Simulation summary

## N substituting for O near the a-SiO<sub>2</sub>/a-InGaZnO<sub>4</sub> interface, z = 6.5 Å into amorphous InGaZnO<sub>4</sub>, with z = 0 at interface 1
TASK results
remark: one site in one model; a metastable level in HSE06; the glass itself may hold the carrier; includes a wider rearrangement of the stack; an unsure charge correction; the same calculation in HSE06 missed its lab check
+4/+3 CTL referenced to the VBM of amorphous InGaZnO<sub>4</sub>: 2.19 eV
+3/+2 CTL referenced to the VBM of amorphous InGaZnO<sub>4</sub>: 0.85 eV